Computed values

* the C11b MoSi2(110) / 7 atomic planes of N-terminated rock-salt TiN(111) / C11b MoSi2(110) junction, listed from the bottom up, matched at 3:7:3 surface cells, strained by up to 0.8%, each crystal's close-packed rows turned from the last one's by 19° then 19°: DFT-r2SCAN (remark: an idealized interface) net charge per unit area of the bottom MoSi2 from Bader analysis 10.7 e/nm², net charge per unit area of the TiN from Bader analysis -21.4 e/nm², Q_Bader/A of the upper MoSi2 10.7 e/nm²